1. ZnGa4TcTe8 (space group P-4): r2SCAN+rVV10 magnetic moment per atom 0.0 μB per atom
2. NaAuF6 (space group R-3): HSE06 hybrid DFT calculated E_gap 4.5 eV